Simulation summary

crystal  space group  system  theory  remark  A_iso(²⁹Si) [MHz]  A_dip(²⁹Si) (A∥ = A_iso + 2A_dip) [MHz]
diamond cubic Si  Fd-3m  Ge on Si's site next to interstitial Si, charge -1, spin 1/2, about Cs symmetry, nucleus: Si with 4 Si at 2.34 to 2.36 Å, 5.05 Å from the atom with the most spin, mean of 2 alike  DD-PBE0 on HSE06 geometries  probably depends on the cell's size; sensitive to the k-mesh; the isotropic part lacks core polarization  -38.6  -0.37